At the PBE level, the point defect O_{N} (site 2 of 3) in rhombohedral Ti3NbCN3 (R3m) (O doping level: 16.7%) shows a density of states within about 0.4 eV of the Fermi level of 0.466 states/eV per atom.
According to PBE+D3(BJ), the neutral point defect V_{C} in orthorhombic Ge2Si5C (Pmm2) (periodic cell with 32 atoms) has a density of states within about 0.4 eV of the Fermi level of 0.173 states/eV per atom.
At the WC level, P substituting for C (site 3 of 4) in Ta5NbC6 (P2/m) (16.7% P) shows a density of states within about 0.4 eV of the Fermi level of 0.395 states/eV per atom.
At the r2SCAN level, Bi substituting for Nb (site 1 of 3) in TaNb6C7 (R-3m) (5.56% Bi) shows a density of states within about 0.4 eV of the Fermi level of 0.324 states/eV per atom.
According to r2SCAN, the neutral point defect V_{Rh} in cubic RhTe2 (Pa-3) (periodic cell with 24 atoms) has a density of states within about 0.4 eV of the Fermi level of 0.506 states/eV per atom.
According to PBEsol, In3GaSb3N (Pm) has a density of states within about 0.4 eV of the Fermi level of 0.199 states/eV per atom and an energy of mixing from In3GaN4 and In3GaSb4 in the Pm structure of 152.2 meV/atom.
At the PBE level, the point defect Mg_{Al} in A15 Nb3Al (Mg doping level: 25%) shows a density of states within about 0.4 eV of the Fermi level of 1.288 states/eV per atom.
According to PBE, the point defect Sb_{Bi} in hexagonal BiPd (P63/mmc) (Sb doping level: 6.25%) has a density of states within about 0.4 eV of the Fermi level of 0.506 states/eV per atom.
According to PBEsol, Si substituting for Ge in Ni2Ge (Pnma) (25% Si) has a density of states within about 0.4 eV of the Fermi level of 0.470 states/eV per atom.
According to PBEsol, C substituting for B in hexagonal ReB2 (P63/mmc) (1 in 16) (remark: doubtful) has a density of states within about 0.4 eV of the Fermi level of 0.201 states/eV per atom.
According to PBEsol, HfTiN2 (P4/mmm) has a density of states within about 0.4 eV of the Fermi level of 0.396 states/eV per atom.
According to r²SCAN+D3(BJ), F substituting for O in α-SnO (P4/nmm) (1 in 16) has a density of states within about 0.4 eV of the Fermi level of 0.075 states/eV per atom.